Calculated properties

amorphous Si3N4 with 4.3 NH2 and 4.3 NH per nm², surface N atom (bonded to H and Si, and to C of the adsorbate; 0.4 Å below the adsorbate-free surface's top heavy atom) beside reacted butanal (inserted into a surface Si-N bond), coverage 0.86 per nm² / r²SCAN ΔSCF on r²SCAN+rVV10 geometries (remark: its lab check passed, but had no case like this; one small patch, and a learned potential made the glass; the surface is metastable, as it has a lower form; other products may be lower) / core-level N 1s binding energy (from the vacuum level of the adsorbate-free surface, calibrated to one measured line): 402.07 eV / core-level N 1s binding-energy shift (relative to the substrate's own line): 1.05 eV / initial-state part of the N 1s shift (relative to the substrate's own line): 0.48 eV / final-state (screening) part of the N 1s shift (relative to the substrate's own line): 0.57 eV